{"compound": "PtCu2Al", "space_group": "F-43m", "system": "(110) surface plane, 6.3 Å thick", "method": "PBEsol", "remark": "doubtful", "DOS near E_F (about ±0.2 eV) [states/eV per atom]": 0.437}